Computed values

We ran GGA-PBEsol on LiSr2AgO4 in #123 (remark: doubtful) and found that its static dielectric constant is 13.9. We ran r²SCAN on CsKAuP in #11 (at 4 GPa) (remark: doubtful) and found that its static dielectric constant is 10.6. When CaIn2SnO6 in #146 (+0.75% biaxial strain in the (10-10) plane) is calculated with GGA-PBEsol, the static dielectric constant is 12.4. When Ba2AuO2Cl in #166 is calculated with r²SCAN, the static dielectric constant is 8.6.